## pristine C54-TiSi₂(001), MoOCl4 adsorbed, 1.57 nm² cell
r2SCAN+rVV10 results
remark: a lower, reacted state exists; the slab has a lower form
change in the cell's dipole moment on adsorption (positive if its positive end points outward): -1.25 e Å
change in work function on adsorption: 1.41 eV
zero-point correction to the adsorption energy: 0.03 eV
harmonic entropy of adsorption (250 °C, 1 bar): -205 J/(mol K)

## amorphous oxide with a metal composition of In:Ga:Zn = 4:2:3, O atom (bonded to 4 Zn; 3.75 Å from the defect) at an O vacancy holding one H (charge +1; as H on metal; the missing O was bonded to 1 In, 1 Ga and 1 Zn; nearest metals Ga at 2.0 Å, Zn at 2.0 Å, In at 2.2 Å, In at 3.2 Å and In at 3.3 Å)
r2SCAN results
remark: not checked against measurements; a learned potential made the glass; includes a lasting rearrangement of the glass; without the cell's charged background, about 0.2 eV higher per unit of positive charge; with the core hole its sign may differ
initial-state O 1s binding-energy shift (relative to its element's mean in the defect-free film): -0.36 eV
initial-state O 1s binding-energy shift (relative to the same atom without the defect): 0.01 eV

## clean ruthenium (0001) surface, reaction Ru(chd)(CO)3 → Ru(chd)(CO)2* + CO* (Ru(chd)(CO)3 = tricarbonyl(1,3-cyclohexadiene)ruthenium) at a full inhibitor layer of butanal (bound by butanal → C4H7O* + ½ H2; 3.8 per nm²), less one molecule per cell,, 1.57 nm² cell
rev-vdW-DF2//r2SCAN+rVV10 results
remark: not checked against measurements; the inhibitors move aside, over an unknown barrier; the top may be a constrained point on the way into the layer
transition-state energy (relative to the separated reactants): 0.19 eV
shift of the transition-state energy by the inhibitor (inhibited less uninhibited surface, each at its best site): 3.62 eV

## SiC [F4̄3m, no. 216], in tension along [111], other stresses relaxed
r2SCAN results
volume change (at 15% tensile strain): 14.0 %
volume change (at 17.5% tensile strain): 16.5 %

## indium gallium zinc oxide InGaZnO₄ [P2/m, no. 10], Sn–F defect pair (Sn_Ga–Fᵢ), Ga and Zn ordered in rows, charge +1, spin 1/2, about Cs symmetry, nucleus: Ga with 5 O at 1.90 to 2.01 Å, 2.01 Å from the atom with the most spin
DD-PBE0 on HSE06 geometries results
net spin on the atom (in its Voronoi cell): -0.012 electrons

## short-circuited capacitor of tetragonal P4mm BaTiO₃(001) with TiN(001) electrodes, 16 cation planes thick, ending in TiO2 below and BaO above, rock-salt TiN strained to fit the film, abrupt single-domain model
PBEsol on r2SCAN+rVV10 geometries results
remark: not checked against measurements; the electrode is strained by up to 6.1%
energy difference between the polarities (polarized up minus down): 0.89 J/m²

## wurtzite-phase ZnO(0001) layer between two gold (111) contacts held at the same potential, 8 cation planes thick, fcc Au strained to fit the film, abrupt single-domain model
self-consistent HSE06 on r2SCAN+rVV10 geometries results
remark: the same calculation in HSE06 missed its lab check; an electrode reconstructed; carriers spilled into the film in r2SCAN+rVV10, so barriers and fields reflect a pinned band edge, not the interface; a hybrid is unreliable in the metal
electron barrier (interface that the polarization points away from): 1.35 eV
electron barrier (interface that the polarization points toward): 0.64 eV
hole barrier (interface that the polarization points away from): 1.21 eV
hole barrier (interface that the polarization points toward): 1.92 eV

## amorphous oxide with a metal composition of In:Ga:Zn = 4:1:1, O atom (bonded to 3 In and 1 Ga at 1.85 to 2.35 Å), defect-free, quenched sample 3
HSE06 on r2SCAN geometries results
remark: such values missed their lab check; a learned potential made the glass
quadrupole coupling C_Q of ¹⁷O: 3.85 MHz

## GaN(10-10), with one F on each top Ga and one H on each top N, surface N atom (bonded to H and 3 Ga; donating an H bond to F; 1.6 Å below the surface's top heavy atom; one of 6 alike)
HSE06 ΔSCF on r2SCAN+rVV10 geometries results
remark: its lab check passed, but had no case like this
core-level N 1s binding energy (from the vacuum level, calibrated to one measured line): 404.87 eV
core-level N 1s binding-energy shift (relative to the substrate's own line): 0.99 eV

## a shorted capacitor of polar (Pca21) Hf0.5Zr0.5O2 (001) between CoAl(110) electrodes, 8 cation planes thick, ordered alloy, CsCl-type CoAl strained to fit the film, abrupt single-domain model, polarization counted from cubic fluorite
r2SCAN+rVV10 results
remark: not checked against measurements
mean out-of-plane polar cation-anion offset in the bulk: 0.29 Å

## cubic Y₂O₃, oxygen divacancy (v_O–v_O), in its lowest form at each charge
DD-r2SCAN results
remark: not checked against measurements
relaxation volume (charge +1, Fermi level at the valence band top): 1.8 Å³
relaxation volume (charge +1, Fermi level at the conduction band bottom): 6.4 Å³

## O-terminated TiN(111) (1 ML of O on the sites of the next N layer, with H on one third of the O atoms), surface O atom (bonded to 3 Ti; 0.1 Å below the adsorbate-free surface's top heavy atom) beside intact adsorbed MoCl5, coverage 1.08 per nm²
RPBE ΔSCF on r2SCAN+rVV10 geometries results
remark: its lab check passed, but had no case like this; an idealized termination; may be in another magnetic state; a bond of the surface opens
core-level O 1s binding energy (from the Fermi level, calibrated to one measured line): 529.61 eV

## amorphous oxide with a metal composition of In:Ga:Zn = 1:1:2, O atom (bonded to 2 In and 2 Zn; 2.59 Å from the defect) at an O vacancy holding two H (charge 0; as two H on metals; the missing O was bonded to 3 In and 1 Zn; nearest metals In at 2.1 Å, Zn at 2.3 Å, In at 2.5 Å, In at 2.6 Å and Zn at 3.4 Å)
r2SCAN results
remark: not checked against measurements; a learned potential made the glass; includes a lasting rearrangement of the glass; with the core hole its sign may differ
initial-state O 1s binding-energy shift (relative to its element's mean in the defect-free film): 0.34 eV
initial-state O 1s binding-energy shift (relative to the same atom without the defect): -0.06 eV

## barium aluminum silicide BaAl₂Si₂ [Pnma, no. 62], r2SCAN structure, axes b < a < c
PBEsol + Boltzmann transport with a constant mean free path results
remark: not checked against measurements
transverse orbital magnetoresistance Δρ/ρ (averaged over three axes, with field times mean free path at 100 T nm): 3.0 %
transverse orbital magnetoresistance Δρ/ρ (averaged over three axes, with field times mean free path at 1000 T nm): 140 %
longitudinal orbital magnetoresistance Δρ/ρ (averaged over three axes, with field times mean free path at 100 T nm): 1.1 %
longitudinal orbital magnetoresistance Δρ/ρ (averaged over three axes, with field times mean free path at 1000 T nm): 20 %

## N₂H₄ on clean Ta-terminated θ-TaN(0001), coverage 1.12 per nm², reacted: split into 2 × NH2 (on Ta), 1 N-N bond opened
vdW-DF2 results
remark: the same calculation in r2SCAN+rVV10 missed its lab check; the surface is metastable, as it has a lower form; other products may be lower
reactive adsorption energy from the gas (negative if exothermic): -4.94 eV

## gas-phase dissociation GaMe2(PH3)⁻ → GaMe(PH3) + CH3⁻
ωB97M-V//ωB97X-D3(BJ) results
remark: not checked against measurements
dissociation energy at 0 K: 2.29 eV